Mg3InHf4Co6 (Pm) / hybrid DFT (HSE06) (remark: doubtful: the average over energy may be far from the value at the Fermi level itself, and can even change the other way) / electronic density of states near the Fermi level (within about 0.4 eV): 0.585 states/eV per atom
ordered Ba<sub>0.5</sub>Sr<sub>0.5</sub>Nb<sub>2</sub>O<sub>6</sub> (P2/m) / DFT (r2SCAN) (remark: doubtful) / orientationally averaged effective hole mass (harmonic average): 1.786 mₑ